DFT results

crystal & system & theory & remark & surface energy σ [J/m2] \\
\hline
wittichenite-type Cu3SbS3 & (012)-oriented surface & r²SCAN+rVV10 & - & 0.55 \\
full-Heusler Ni2MnSb & (211)-oriented surface & GGA-PBEsol & perhaps lowered by a distortion & 1.34 \\